Computed values

cristobalite-like GeSe2 (I-42d), Ni-on-Ge substitution | DD-RSH-CAM | closest nickel–selenium distance, charge state +1: 2.47 Å | Ni dopant offset from the lattice site at q = +1: 0.72 Å | closest nickel–selenium distance, charge state -1: 2.40 Å | Ni dopant offset from the lattice site at q = -1: 0.47 Å | closest nickel–selenium distance, charge state -2: 2.44 Å | Ni dopant offset from the lattice site at q = -2: 0.16 Å